Simulation summary

1. Pd7Al (Fm-3m), on the lattice of Ag7Al: r²SCAN ⟨dNN⟩ 2.886 Å, ⟨dNN⟩ (Pd site, 12-fold coordination) 2.886 Å
2. N2TiZn (I-42d), +3.38% [001]/[100] shear strain: PBEsol+DMFT maximum long-time d-shell magnetic moment in the paramagnetic phase 0.023 μB, maximum equal-time d-shell moment 1.337 μB
3. Au2BaTe2 (I4/mmm): TM ΔHf -0.6 eV per atom
4. HfCl4 (I-42m): r²SCAN+D3(BJ) softest optical mode frequency at q = 0 (negative if unstable) 63.65 cm⁻¹